## originally adsorbate-free Si(100) with buckled dimer rows in p(2×2) order, with 3.4 HF nm⁻² added by adsorption, A = 1.18 nm² per surface cell
HSE06//r2SCAN+rVV10 results
remark: r2SCAN+rVV10 missed its lab check on level shifts
slab VBM vs. vacuum: -6.25 eV
conduction band edge position of the slab vs. vacuum: -4.47 eV

## hydroxylated monoclinic HfO2(001), with 7.6 bridging OH per nm², after adsorbing 3.8 HF per nm², 1.05 nm² cell
r2SCAN+rVV10 results
slab VBM vs. vacuum: -7.29 eV
conduction band edge position of the slab vs. vacuum: -2.58 eV

## hydroxylated anatase TiO2(001) (4.7 terminal OH nm⁻²) after exchange of 0.8 OH nm⁻² for F, A = 1.28 nm² per surface cell
HSE06//r2SCAN+rVV10 results
slab VBM vs. vacuum: -9.10 eV
conduction band edge position of the slab vs. vacuum: -5.12 eV

## (101) face of α-cristobalite (SiO2) bearing 4.9 single silanols (≡Si–OH) per square nanometre, reaction O-Si(OEt)3* + H → O-Si(OEt)2(OCHMe)* + H2 (hydrogen abstraction by a radical; following O-H* + Si(OEt)4 → O-Si(OEt)3* + EtOH; the grafted Si is bonded to one O of the surface), lateral cell size 1.63 nm²
r2SCAN+rVV10 results
highest occupied orbital energy E_HOMO of the unreacted slab (vacuum level at zero): -7.14 eV
slab ε_LUMO referenced to the vacuum level (before reaction): -1.09 eV
change in outward dipole moment per cell from the initial surface to the transition state: -0.24 e Å